Calculated properties

Task: estimate the PET-OMat-S (machine-learned potential) result for Ba2Si3Ge (space group Imm2) (+3% uniaxial strain along [010], other dimensions held).
Answer: energy relative to the unstrained cell 4.576 meV/atom and uniaxial stress, positive in tension 1.805 GPa

Task: estimate the GGA-PBEsol result for tetragonal ordered Mg0.8Zn0.2O (space group I4/m) (under biaxial strain of -1% in the (001) plane).
Answer: energy relative to the unstrained cell 2.099 meV/atom and mean in-plane stress, positive in tension -3.386 GPa

Task: estimate the GGA-PBEsol result for Sc2GaN3 (space group P-3m1) (-2.4% uniaxial strain along [11-20], other dimensions held).
Answer: energy relative to the unstrained cell 8.727 meV/atom and uniaxial stress, positive in tension -10.97 GPa

Q: What does MACE-MPA-0 (machine-learned potential) give for trigonal MoW2O9 (space group P-3m1) (under biaxial strain of +2.4% in the (0001) plane)?
A: The energy relative to the unstrained cell is 13.26 meV/atom and the mean in-plane stress, positive in tension is 6.081 GPa.

Task: estimate the PET-OMat-S (machine-learned potential) result for cubic ordered GaSb0.75P0.25 (space group P-43m) (under biaxial strain of +0.5% in the (001) plane).
Answer: energy relative to the unstrained cell 0.359 meV/atom and mean in-plane stress, positive in tension 0.406 GPa

Q: What does GGA-PBEsol give for Cs6OCl4 (space group R-3c) (-0.8% uniaxial strain along [11-20])?
A: The energy relative to the unstrained cell is 0.128 meV/atom and the uniaxial stress, positive in tension is -0.139 GPa.

Task: estimate the r²SCAN result for ZrSiC2 (space group R3m) (+0.75% uniaxial strain along [0001]).
Answer: energy relative to the unstrained cell 0.759 meV/atom and uniaxial stress, positive in tension 2.415 GPa

Task: estimate the GGA-PBEsol result for rhombohedral GaScMgO4 (space group R3m) (under biaxial strain of -1.5% in the (0001) plane).
Answer: energy relative to the unstrained cell 4.921 meV/atom and mean in-plane stress, positive in tension -4.581 GPa

Q: What does GGA-PBEsol give for alpha-quartz GeO2 (space group P3221) (+3% biaxial strain in the (0001) plane, other dimensions held)?
A: The energy relative to the unstrained cell is 4.624 meV/atom and the mean in-plane stress, positive in tension is 2.109 GPa.

Task: estimate the GGA-PBE result for ReO3-type WO3 (uniaxial [111] strain of +3%, laterally clamped).
Answer: energy relative to the unstrained cell 12.44 meV/atom and uniaxial stress, positive in tension 9.384 GPa

Q: What does LDA give for tetragonal SnMgPb3S5 (space group I4mm) (ε_biax = +3% in the (100) plane, all other strains zero)?
A: The energy relative to the unstrained cell is 16.25 meV/atom and the mean in-plane stress, positive in tension is 3.365 GPa.

Q: What does PET-OMat-S (machine-learned potential) give for monoclinic Co5Ru (space group C2/m) (under biaxial strain of -3% in the (100) plane)?
A: The energy relative to the unstrained cell is 26.35 meV/atom and the mean in-plane stress, positive in tension is -12.36 GPa.

Q: What does r²SCAN give for rock-salt PbSe (space group Fm-3m) (under biaxial strain of +2% in the (001) plane)?
A: The energy relative to the unstrained cell is 9.082 meV/atom and the mean in-plane stress, positive in tension is 2.440 GPa.

Q: What does GGA-PBEsol give for sinoite (Si2N2O) (under biaxial strain of +2% in the (100) plane)?
A: The energy relative to the unstrained cell is 8.177 meV/atom and the mean in-plane stress, positive in tension is 5.683 GPa.

Q: What does GFN1-xTB (tight binding) give for brookite TiO2 (-0.5% uniaxial deformation along [010])?
A: The energy relative to the unstrained cell is 0.135 meV/atom and the uniaxial stress, positive in tension is -0.906 GPa.

Q: What does SevenNet-0 (machine-learned potential) give for rhombohedral PbEuSeTe (space group R3m) (under biaxial strain of -0.75% in the (0001) plane)?
A: The energy relative to the unstrained cell is 0.564 meV/atom and the mean in-plane stress, positive in tension is -0.373 GPa.